SrTiN2 [P4/nmm], gap: G0W0, wavelength: 633, pitch: 285, height: 316
functional: r²SCAN with the gap of G0W0@r²SCAN, with independent particles
refractive index n of the film at 633 nm: 2.85
extinction coefficient k of the film at 633 nm: 0.00